[r2SCAN] KMg2Fe3S7 (R3m): density = 2.72 g/cm³, energy above competing phases = 106 meV/atom, cohesive energy = 3.95 eV/atom